First-principles data

Q: What does HISS give for H interstitial near the Si(111) interface with SiO2 (depth 3.4 Å in amorphous SiO2 measured from interface 1, 1 O bonds in the +1 charge state, 1 Si bonds in the -1 charge state, E_F at VBM(Si), chemical potential from isolated H2) (remark: one site in one model; includes a wider rearrangement of the stack; its rebonding leaves an atom further out short of a bond; not checked against measurements)?
A: The defect formation energy in charge state -1 is 3.08 eV.

Task: estimate the RPBE//rev-vdW-DF2 result for CHCCH(CH)O_ads on iridium (100) (remark: the same calculation in rev-vdW-DF2 missed its lab check).
Answer: E_f [CH4(g)/H2O(g)/H2(g) reference] 5.81 eV

Q: What does r2SCAN+rVV10//rev-vdW-DF2 give for CH3C(C)NCCH2 on the (001) face of Al/Cu-terminated η2-CuAl in the b < c < a setting (remark: the same calculation in rev-vdW-DF2 missed its lab check)?
A: The E_f [CH4(g)/NH3(g)/H2(g) reference] is 6.63 eV.

Task: estimate the rev-vdW-DF2 result for CH2 adsorbed on Ru(0001) precovered with 1.3 cod per nm² (1.59 nm² cell, cod: 1,5-cyclooctadiene) (remark: this method missed its lab check on clean surfaces).
Answer: E_f (vs. CH4(g), H2(g)) 0.47 eV

Task: estimate the r2SCAN+rVV10//rev-vdW-DF2 result for CH2C_ads on rhodium (100) (remark: the same calculation in rev-vdW-DF2 missed its lab check).
Answer: E_f (vs. CH4(g), H2(g)) 1.49 eV